Calculated properties

| formula | system | theory | remark | estimated residual outward kinetic energy of SiBr after escape, for a recoil energy of 20.1 eV [eV] | estimated residual outward kinetic energy of SiBr after escape, for a recoil energy of 22.43 eV [eV] |
|---|---|---|---|---|---|
| initially clean asymmetric-dimer Si(100)-p(2×2) with HBr added to a coverage of 3.4 × 10¹⁴ cm⁻² | recoil ejection of SiBr from the surface, whole SiBr group kicked along the outward surface normal, 3 Si–Si bonds to the surface, group's Si atom 2.07 Å below the topmost atom, 1.18 nm² cell, 0 K | r2SCAN molecular dynamics | not checked against measurements | 9.73 | 12.87 |